When Cs<sub>2</sub>P<sub>3</sub> (cesium phosphide) (Fmmm) is calculated with DD-RSH-CAM with spin-orbit coupling, the theoretical minimum direct energy gap less the fundamental gap with the dielectric-dependent range-separated hybrid DD-RSH-CAM is 0.11 eV.